At the GGA-PBE level, dichromium trisulfide (space group No. 148) (at the lattice parameters of Cr2Se3) shows a maximum spin magnetic moment on a single atom of 2.965 Bohr magnetons. Measurements on unstrained Cr2S3 (β, R-3) find an ordered moment of 1.36 μB (for Cr, 4.2 K, Cr II site). According to GGA-PBE, HfMnO3 (space group No. 161) (-0.75% isotropic strain within the (0001) plane) has a maximum spin magnetic moment on a single atom of 4.356 Bohr magnetons, a strain energy of 1.357 meV/atom and a mean biaxial stress (tension positive) of -2.219 GPa. At the r²SCAN level, Ta5CrK2O15 (space group No. 65) shows a maximum spin magnetic moment on a single atom of 3.170 Bohr magnetons. According to r²SCAN, Mn2SeTe (space group No. 115) (remark: not the ground state) has a maximum spin magnetic moment on a single atom of 4.455 Bohr magnetons. At the PBE+U level, TlV7O12 (space group No. 12) shows a maximum spin magnetic moment on a single atom of 1.960 Bohr magnetons. According to r²SCAN, VFeTiO5 (space group Cm) has a maximum spin magnetic moment on a single atom of 3.542 Bohr magnetons. According to rVV10, W3ReSe4Te4 (space group No. 156) (remark: doubtful: the result may have an error that comes from the set-up or the analysis) has a maximum spin magnetic moment on a single atom of 0.463 Bohr magnetons. At the GGA-PBE level, TiVO4 (space group Cm) (+2% uniaxial strain along [010]) shows a maximum spin magnetic moment on a single atom of 0.999 Bohr magnetons, a strain energy of 3.153 meV/atom and a uniaxial stress (tension positive) of 4.434 GPa.